r2SCAN with spin-orbit coupling predicts that BaSr₃Ag₄Bi₄ (C2/m, monoclinic) has a signed inversion gap at the r2SCAN level (positive if normal, negative if inverted) of -0.46 eV.